Computed values

IrNiSi2 (Pmc21), (010) surface, 12.0 Å film by PBE → electron work function 4.65 eV